{"compound": "gaseous GaC4Cl2H10N, the monomer of Ga2(NHtBu)2Cl4", "system": "from the crystal with space group P21/c, 2 formula units per primitive cell", "method": "rev-vdW-DF2", "dipole moment [D]": 3.32, "lowest harmonic wavenumber [cm-1]": 23}
{"compound": "corundum (Al2O3)", "system": "Nb-on-Al substitution, charge state +2, free-carrier scattering neglected, defect concentration 1 × 10²⁰ cm⁻³, T = 300 K, RTA", "method": "r2SCAN + T-matrix and Boltzmann transport", "remark": "this method missed its lab check on dopants that give free carriers; the defect's scattering is probably a little low; may not be converged in the phonon mesh", "phonon frequency (below which 50% of the heat is carried) [THz]": 4.1, "phonon mean free path (below which 50% of the heat is carried) [nm]": 44}
{"compound": "amorphous Al2O3 film on amorphous InGa3Zn2O8", "system": "Zn atom (bonded to 4 O at 1.88 to 2.02 Å; 5.1 Å into the amorphous InGa3Zn2O8 from the interface) in a stack", "method": "PBEsol ΔSCF on HSE06 geometries", "remark": "atoms' shifts narrowly missed their lab check; one small model of the interface", "core-level Zn 2p binding-energy shift (relative to the mean line inside the amorphous InGa3Zn2O8) [eV]": 0.07, "initial-state part of the Zn 2p shift (relative to the mean line inside the amorphous InGa3Zn2O8) [eV]": 0.16, "final-state (screening) part of the Zn 2p shift (relative to the mean line inside the amorphous InGa3Zn2O8) [eV]": -0.09}
{"compound": "the gas-phase reaction MgMe2 + NH3 → MgMe(NH2) + CH4", "method": "transition-state theory on ωB97M-V//PBE0-D3(BJ)", "remark": "not checked against measurements; the barrier from the reactants' complex may be much higher", "log10 of the rate per molecule in s⁻¹ under 100 Pa of the co-reactant (200 °C)": 1.3, "log10 of the rate per molecule in s⁻¹ under 100 Pa of the co-reactant (300 °C)": 1.7, "log10 of the rate per molecule in s⁻¹ under 100 Pa of the co-reactant (400 °C)": 2.0}
{"compound": "the gas-phase dissociative electron attachment e⁻ + Mg(SiH3)Cl → MgCl + SiH3⁻", "method": "PBE0-D3(BJ)//ωB97X-D3(BJ)", "remark": "not checked against measurements", "thermochemical threshold energy at 0 K [eV]": 1.13}
{"compound": "Ca2InN", "space_group": "Cmcm", "system": "r2SCAN structure, axes a < c < b", "method": "PBEsol + Boltzmann transport with a constant mean free path", "remark": "the same calculation in r2SCAN missed its lab check; so anisotropic that a polycrystal's value can lie far from the mean; numerically unsure, as it hardly conducts in one direction", "apparent carrier density from the size of the mean Hall coefficient at 295 K [×10²² cm⁻³]": 0.728}
{"compound": "pristine Ru(0001)", "system": "tetrakis(ethylmethylamido)hafnium adsorbed on a full inhibitor layer of acetic acid (bound by AcOH → C2H3O2* + ½ H2; 7.6 per nm²), A = 1.57 nm², P = 10 Pa", "method": "transition-state theory on optB88-vdW//r2SCAN+rVV10", "remark": "not checked against measurements; the inhibitors move aside, over an unknown barrier; with estimated vibrations", "log10 of the equilibrium fractional coverage by the intact molecule, ignoring reactions (250 °C)": -8.6}
{"compound": "formation of the CF3N⁺/O⁻ ion pair (cation rearranged) in electron collisions with free CF3NO molecules", "system": "parent molecule: trifluoronitrosomethane", "method": "B2GP-PLYP-D3(BJ)//ωB97X-D3(BJ)", "remark": "not checked against measurements", "thermochemical threshold energy at 0 K [eV]": 14.77}
{"compound": "H_i near the Al2O3/GaN(0001) interface", "system": "2.5 Å into the GaN from interface 1, the Ga face, (0001), of GaN against Al2O3, bonded to 1 N at charge +1, bonded to 2 Ga at charge -1, Fermi level at the VBM of GaN, against H2 molecules", "method": "r2SCAN meta-GGA", "remark": "one site in one model; not checked against measurements", "formation energy (charge 0) [eV]": 2.84, "formation energy (charge -1) [eV]": 4.08}
{"compound": "SiO2 on Si0.75Ge0.25(001) with the in-plane lattice parameter of the Si0.75Ge0.25 fixed to that of Si", "system": "Si dangling bond (backed by two Si and one Ge, a centre of the Pb family) near the interface, 0.9 Å into the Si0.75Ge0.25 from interface 1, total charge 0, reaction: Si• + HF → Si-F + H", "method": "LC-ωPBE", "remark": "one path at one site in one model; the released atom ends up bonded, not free; not checked against measurements", "forward barrier [eV]": 1.76}
{"compound": "monoclinic HfO2", "space_group": "P21/c", "system": "Ta on Hf's site, charge +1, atom: Hf with 7 O at 2.04 to 2.22 Å, 3.9 Å from the defect", "method": "r2SCAN ΔSCF", "remark": "such values missed their lab check, which had only other elements; the frozen core may make Hf's shifts 10 to 20% too large", "core-level Hf 4f binding-energy shift (relative to the perfect crystal) [eV]": 0.28, "initial-state part of the Hf 4f shift (relative to the perfect crystal) [eV]": 0.29, "final-state (screening) part of the Hf 4f shift (relative to the perfect crystal) [eV]": -0.01}
{"compound": "gaseous SiH2ClI", "system": "name: chloroiodosilane", "method": "binary-encounter-Bethe (BEB) theory on Hartree-Fock orbitals with an ωB97M-V threshold", "remark": "not checked against measurements", "total electron-impact ionization cross section at 10 eV [Å²]": 0.0413, "total electron-impact ionization cross section at 12 eV [Å²]": 0.881, "total electron-impact ionization cross section at 15 eV [Å²]": 2.61, "total electron-impact ionization cross section at 20 eV [Å²]": 5.72, "total electron-impact ionization cross section at 30 eV [Å²]": 9.49, "total electron-impact ionization cross section at 50 eV [Å²]": 11.9}
{"compound": "amorphous InGaZnO4 of low density (5.53 g/cm³)", "system": "O atom (bonded to 2 In and 2 Zn; to 2 In and 1 Zn without the defect; 2.89 Å from the defect) at an O vacancy (charge 0; the missing O was bonded to 1 In and 2 Ga; nearest metals Ga at 1.5 Å, In at 1.7 Å, Ga at 2.5 Å, Zn at 3.3 Å and In at 3.4 Å)", "method": "HSE06 on r2SCAN geometries", "remark": "such values missed their lab check; a learned potential made the glass", "quadrupole coupling C_Q of ¹⁷O [MHz]": -2.95}
{"compound": "aluminum on the zinc site with added hydrogen near the interface of a-Al2O3 on a-InGaZn4O7", "system": "2.3 Å from interface 1 on the amorphous InGaZn4O7 side", "method": "r2SCAN meta-GGA", "remark": "one site in one model; not checked against measurements", "binding energy (positive if bound) relative to interstitial H 6.9 Å into the amorphous InGaZn4O7 (Fermi level at the VBM of amorphous InGaZn4O7) [eV]": -0.34, "binding energy (positive if bound) relative to interstitial H 6.9 Å into the amorphous InGaZn4O7 (Fermi level at mid-gap of amorphous InGaZn4O7) [eV]": -0.34, "binding energy (positive if bound) relative to interstitial H 6.9 Å into the amorphous InGaZn4O7 (Fermi level at the CBM of amorphous InGaZn4O7) [eV]": -0.34}
{"compound": "an isolated pair of neutral Xe and Ir atoms", "system": "lowest electronic state found, relative to the separate atoms", "method": "scalar-relativistic Hartree-Fock", "remark": "not checked against measurements", "interaction energy (0.4 Å apart) [eV]": 8814.4, "interaction energy (0.45 Å apart) [eV]": 6138.7, "interaction energy (0.5 Å apart) [eV]": 4432.8, "interaction energy (0.6 Å apart) [eV]": 2480.7, "interaction energy (0.7 Å apart) [eV]": 1441.0, "interaction energy (0.8 Å apart) [eV]": 862.8}
{"compound": "gas-phase reaction Pb(NMe2)2 → PbH(NMe2) + MeN=CH2", "method": "CCSD(T)//PBE0-D3(BJ)", "remark": "not checked against measurements", "reaction enthalpy at 298 K [kJ/mol]": 103.2}